Simulation summary

Q: What does r2SCAN ΔSCF on r2SCAN+rVV10 geometries give for a surface N atom (bonded to 3 Si, and to Hf of the adsorbate; level with the adsorbate-free surface's top heavy atom) beside reacted HfCp(NMe2)3 (split into C11H22HfN3 (on N and Si) and H (on N)) on clean (0001) surface of β-Si3N4 (coverage 0.67 per nm²) (remark: its lab check passed, but had no case like this; the surface is metastable, as it has a lower form; other products may be lower)?
A: The binding energy E_b of the nitrogen 1s level with respect to the vacuum level of the surface without adsorbates (calibrated to one measured line) is 402.66 eV, the N 1s BE shift from the substrate signal is 0.02 eV, the N 1s BE shift from the substrate line (initial-state part only) is 0.25 eV and the relaxation contribution to the N 1s chemical shift with respect to the substrate peak is -0.23 eV.

Task: estimate the HSE06 ΔSCF on r2SCAN+rVV10 geometries result for an N atom (bonded to 2 C and Hf, and to Si of the surface) of intact adsorbed HfCp(NMe2)3 on F/Si(100)-(2×1) (1 ML, one F per dimer atom) (coverage 0.85 per nm²) (remark: its lab check passed, but had no case like this; partly dissociated, with a bond stretched by over 18%; at best metastable, as a reacted form is lower).
Answer: binding energy E_b of the nitrogen 1s level with respect to the vacuum level of the surface without adsorbates (calibrated to one measured line) 405.04 eV

Task: estimate the r2SCAN ΔSCF on r2SCAN+rVV10 geometries result for an N atom (in C6H18N3Zr; bonded to 2 C and Zr, and to Hf of the surface; one of 2 alike) of the adsorbed product of the step Zr(NMe2)4 → Zr(NMe2)3* + NMe2* on clean (-111) face of HfO2 in the monoclinic phase (coverage 0.76 per nm²) (remark: its lab check passed, but had no case like this; the product may have lower forms).
Answer: binding energy E_b of the nitrogen 1s level with respect to the vacuum level of the surface without adsorbates (calibrated to one measured line) 403.29 eV

Q: What does HSE06 ΔSCF on r2SCAN+rVV10 geometries give for an N atom (in a molecule with no bond to the surface; bonded to 2 C and Zr; accepting an H bond from O; one of 3 alike) of intact adsorbed ZrCp(NMe2)3 on OH-terminated α-cristobalite SiO2(101) bearing 4.9 single Si–OH groups per square nanometer (coverage 0.61 per nm²) (remark: its lab check passed, but had no case like this; at best metastable, as a reacted form is lower)?
A: The binding energy E_b of the nitrogen 1s level with respect to the vacuum level of the surface without adsorbates (calibrated to one measured line) is 403.64 eV.

Task: estimate the r2SCAN ΔSCF on r2SCAN+rVV10 geometries result for a surface N atom (bonded to 3 Al, and to Zr of the adsorbate; 0.2 Å above the adsorbate-free surface's top heavy atom) beside reacted ZrCp(NMe2)3 (split into C9H17N2Zr (on Al and N) and C2H6N (on Al)) on bare, unpassivated (10-10) AlN (coverage 0.59 per nm²) (remark: its lab check passed, but had no case like this; other products may be lower).
Answer: binding energy E_b of the nitrogen 1s level with respect to the vacuum level of the surface without adsorbates (calibrated to one measured line) 401.03 eV, N 1s BE shift from the substrate signal -0.08 eV, N 1s BE shift from the substrate line (initial-state part only) 0.23 eV and relaxation contribution to the N 1s chemical shift with respect to the substrate peak -0.31 eV

Task: estimate the PBEsol ΔSCF on r2SCAN+rVV10 geometries result for a surface N atom (bonded to 5 Ti, and to W of the adsorbate; level with the adsorbate-free surface's top heavy atom) beside intact adsorbed WOCl4 on bare, unpassivated (100) TiN (coverage 0.86 per nm²) (remark: its lab check passed, but had no case like this).
Answer: binding energy of the N 1s photoemission line (zero at the Fermi level, calibrated using one measured line) 397.94 eV and N 1s BE shift from the substrate signal 0.50 eV

Q: What does HSE06 ΔSCF on r2SCAN+rVV10 geometries give for an N atom (in C2H6N; bonded to 2 C, and to Zr of the surface; N-C 1.44 to 1.45 Å, N-surface Zr 2.09 Å) of the adsorbed product of the step Hf(NMe2)3* → Hf(NMe2)2* + NMe2* (earlier: Hf(NMe2)4 dissociates at its bond to NMe2) on clean (-111) face of ZrO2 in the monoclinic phase (coverage 0.75 per nm²) (remark: its lab check passed, but had no case like this; the product may have lower forms)?
A: The binding energy E_b of the nitrogen 1s level with respect to the vacuum level of the surface without adsorbates (calibrated to one measured line) is 402.07 eV.

Q: What does PBEsol ΔSCF on r2SCAN+rVV10 geometries give for an N atom (bonded to 2 C and Si, and to Cu of the surface) of intact adsorbed SiH2(NEt2)2 on pristine copper (111) substrate (coverage 0.67 per nm²) (remark: its lab check passed, but had no case like this)?
A: The binding energy of the N 1s photoemission line (zero at the Fermi level, calibrated using one measured line) is 398.74 eV.

Q: What does RPBE ΔSCF on r2SCAN+rVV10 geometries give for an N atom (bonded to 2 H, and to 2 W of the surface) of intact adsorbed NH2 on pristine tungsten (110) substrate (coverage 0.88 per nm²) (remark: its lab check passed, but had no case like this; at best metastable, as a reacted form is lower)?
A: The binding energy of the N 1s photoemission line (zero at the Fermi level, calibrated using one measured line) is 398.25 eV.

Q: What does HSE06 ΔSCF on r2SCAN+rVV10 geometries give for a surface N atom (bonded to H and 3 Ga; level with the adsorbate-free surface's top heavy atom) beside reacted hexafluoroacetylacetone (enol) (split into C5HF6O2 (on Ga and N) and H (on N)) on bare, unpassivated (10-10) GaN (coverage 1.01 per nm²) (remark: its lab check passed, but had no case like this; other products may be lower)?
A: The binding energy E_b of the nitrogen 1s level with respect to the vacuum level of the surface without adsorbates (calibrated to one measured line) is 403.07 eV and the N 1s BE shift from the substrate signal is 1.28 eV.